Computed values

| compound | symmetry | system | theory | remark | result |
|---|---|---|---|---|---|
| hafnium oxide (HfO<sub>2</sub>) | Pca2<sub>1</sub>, orthorhombic | N interstitial (N<sub>i</sub>) | DD-RSH-CAM | a lower state may be missing; a further charge may be stable; this method missed its lab check | maximum stable charge state 3 e; lowest stable charge state -3 e |
| BN | F-43m | W on B's site | HSE | - | maximum stable charge state 2 e; lowest stable charge state -1 e |
| 2H-MoS2 | P63/mmc | Bi on Mo's site | DD-RSH-CAM | this method missed its lab check | maximum stable charge state 0.00 e |
| cubic boron arsenide | F-43m, cubic | Al interstitial (Al<sub>i</sub>) | HSE | a lower state may be missing; this method missed its lab check | maximum stable charge state 3 e; lowest stable charge state 0.00 e |
| InAl<sub>7</sub>N<sub>8</sub> | Cm, monoclinic | Zr dopant on an In site (Zr<sub>In</sub>), ordered alloy | DD-RSH-CAM | a lower state may be missing; a further charge may be stable; this method missed its lab check | maximum stable charge state 1 e; lowest stable charge state 0.00 e |
| CuAu-I GaAlAs<sub>2</sub> | - | Ag dopant on an Al site (Ag<sub>Al</sub>), ordered alloy | r2SCAN with HSE06 band edges | a further charge may be stable | maximum stable charge state 0.00 e; lowest stable charge state -2 e |
| rutile GeO2 | P42/mnm | F on O's site | HSE | a further charge may be stable; this method missed its lab check | maximum stable charge state 1 e; lowest stable charge state 0.00 e |
| HZO (HfZrO<sub>4</sub>) | Cmmm, orthorhombic | W dopant on a Zr site (W<sub>Zr</sub>) | HSE | a further charge may be stable | maximum stable charge state 2 e; lowest stable charge state -1 e |
| beta-Ga2O3 | C2/m | B on Ga's site, on the 4i site with 4 O neighbours at a mean 1.85 Å | HSE | the carriers may be the host's own; a charge may not be stable | maximum stable charge state 2 e |
| zinc telluride (ZnTe) | - | Ta dopant on a Zn site (Ta<sub>Zn</sub>) | HSE | a charge may not be stable | maximum stable charge state 2 e |
| GaAl<sub>7</sub>N<sub>8</sub> | Cm, monoclinic | B dopant on a Ga site (B<sub>Ga</sub>), ordered alloy | DD-RSH-CAM | a further charge may be stable | maximum stable charge state 2 e; lowest stable charge state 0.00 e |
| In<sub>4</sub>AsP<sub>3</sub> | P-43m, cubic | S dopant on a P site (S<sub>P</sub>), ordered alloy | r2SCAN+rVV10 with HSE06 band edges | this method missed its lab check | maximum stable charge state 1 e; lowest stable charge state 0.00 e |
| GeSi<sub>3</sub> | P-4m2, tetragonal | Co dopant on a Ge site (Co<sub>Ge</sub>), ordered alloy | DD-RSH-CAM | this method missed its lab check | maximum stable charge state 0.00 e; lowest stable charge state -1 e |
| rutile TiO2 | P42/mnm | Ru on Ti's site | r2SCAN with HSE06 band edges | - | maximum stable charge state 4 e; lowest stable charge state -2 e |
| α-germanium telluride | R3m, rhombohedral | Na dopant on a Ge site (Na<sub>Ge</sub>) | DD-RSH-CAM | this method missed its lab check | maximum stable charge state 0.00 e; lowest stable charge state -1 e |
| 2H-molybdenum ditelluride | - | Ta dopant on a Mo site (Ta<sub>Mo</sub>) | DD-RSH-CAM | this method missed its lab check | maximum stable charge state 0.00 e; lowest stable charge state -1 e |
| aluminum arsenide (AlAs) | - | B interstitial (B<sub>i</sub>) | HSE | a lower state may be missing; the guest may have taken a host atom's site; this method missed its lab check | maximum stable charge state 3 e |
| wurtzite BeO | P63mc | Ga on Be's site | r2SCAN with HSE06 band edges | this method missed its lab check | maximum stable charge state 1 e; lowest stable charge state -3 e |
| β-silicon carbide | - | Bi dopant on a Si site (Bi<sub>Si</sub>) | HSE | a further charge may be stable; this method missed its lab check | maximum stable charge state 1 e; lowest stable charge state 0.00 e |
| In<sub>3</sub>AlAs<sub>4</sub> | P-43m, cubic | H dopant on an As site (H<sub>As</sub>), ordered alloy | HSE | - | maximum stable charge state 2 e; lowest stable charge state 0.00 e |
| gallium arsenide (GaAs) | - | W dopant on a Ga site (W<sub>Ga</sub>) | DD-RSH-CAM | - | maximum stable charge state 1 e; lowest stable charge state -1 e |
| ferroelectric orthorhombic zirconia | - | Cd dopant on a Zr site (Cd<sub>Zr</sub>) | r2SCAN with HSE06 band edges | a further charge may be stable | maximum stable charge state 0.00 e; lowest stable charge state -2 e |
| sinoite (disilicon dinitride oxide) | - | Zr dopant on a Si site (Zr<sub>Si</sub>) | r2SCAN with HSE06 band edges | - | maximum stable charge state 1 e; lowest stable charge state -2 e |
| bixbyite yttrium oxide | - | N interstitial (N<sub>i</sub>) | r2SCAN with HSE06 band edges | a lower state may be missing; a further charge may be stable | maximum stable charge state 3 e |